Simulation summary

When a dilute Pt solute in MnP-type NiSi in Pnma is calculated with DFT (r2SCAN) (remark: it replaces Ni; with a chemical potential of -0.85 eV for the replaced atom), the solution energy referenced to the solute's elemental chemical potential is -1.14 eV.
When a dilute Sn impurity in double hexagonal close-packed La is calculated with DFT (r2SCAN) (remark: it replaces La), the solution energy referenced to the solute's elemental chemical potential is -1.89 eV, the enthalpy of solution at saturation is 0.33 eV and the volume change is -26.2 Å³ per solute atom.
When a dilute P solute in Heusler Co2FeGe in Fm-3m is calculated with DFT (r2SCAN) (remark: it replaces Ge; with a chemical potential of -0.39 eV for the replaced atom), the solution energy referenced to the solute's elemental chemical potential is -0.43 eV.
We ran DFT (r2SCAN) on a dilute Si impurity in WCo<sub>7</sub> in No. 187 (remark: it replaces W; with a chemical potential of 0.0 eV for the replaced atom) and found that its solution energy referenced to the solute's elemental chemical potential is -1.71 eV.